2H-WSe2 (P63/mmc) with Tc on 4.17% of the W sites (6.7×10²⁰ cm⁻³), bulk layered crystal, periodic array of neutral dopants, at the undoped r2SCAN+rVV10 lattice, site symmetry mm2, no spin-orbit coupling; r2SCAN on r2SCAN+rVV10 geometries (remark: not checked against measurements; another form is close in energy, and other methods may prefer it); dopant-induced energy shift of the lowest level arising from conduction-band-edge splitting in the majority-spin channel -0.589 eV; spectral weight of the lowest-energy component of the split conduction band edge E_c for majority-spin electrons 10 %; shift of the second-lowest majority-spin component of the split CBM relative to the undoped CBM -0.051 eV; spectral weight of the second-lowest CBM-derived level (majority spin) 11 %; majority-spin shift of the third-lowest conduction-band-edge sublevel upon doping -0.006 eV; majority-spin spectral weight of the third-lowest level of the split bottom of the conduction band 36 %
single Re adatom at a B-type step on Re(0001); DFT (PBEsol) (remark: the same calculation in r2SCAN+rVV10 missed its lab check on barriers); diffusion barrier for hops on the terrace above the step 0.528 eV; E_d for hopping along the lower side of the step edge 0.597 eV; descent saddle-point energy for the hop mechanism, relative to the upper-edge adsorption site 1.468 eV; E_ES (hopping), descent saddle relative to terrace saddle 0.992 eV; step-descent barrier by exchange, from the upper step edge 0.762 eV; saddle-point energy for step descent by exchange relative to the terrace-diffusion saddle point 0.286 eV
zinc-blende GaAs (space group F-43m, #216), Hf substituting for Ga, neutral, 1 unpaired electron, 1e20 defects/cm³, 300 K, relaxation-time approximation; HSE06 (partly with r2SCAN force constants) + T-matrix and Boltzmann transport (remark: the same calculation in r2SCAN missed its lab check; leaves out scattering by the defect's spin or reorientation; from a small supercell, whose images affect the defect strongly; the force constants are rough); frequency at which the cumulative κ_L reaches 50% of its total 1.9 THz; phonon mean free path at 50% cumulative thermal conductivity 92 nm
iridium oxide (IrO2) (space group P42/mnm, #136), migration of the N interstitial, at rest N takes a site of O and pushes that atom out, under 1 bar each of NH3 and H2, as if the solution stayed dilute and no compound formed; r2SCAN+rVV10 + harmonic transition-state theory on rescaled r2SCAN geometries and vibrations (remark: not checked against measurements); log₁₀ of the permeability Φ (atoms m⁻¹ s⁻¹) at 100 °C -69.7; log₁₀ of the permeability Φ (atoms m⁻¹ s⁻¹) at 400 °C -27.9; log₁₀ of the permeability Φ (atoms m⁻¹ s⁻¹) at 800 °C -8.3